RPBE predicts that damiaoite (In$_{2}$Pt) (remark: not checked against measurements) has a product of bulk resistivity and electron mean free path, ρ₀λ, for constant mean free path of 9.94 ×10⁻¹⁶ Ω m².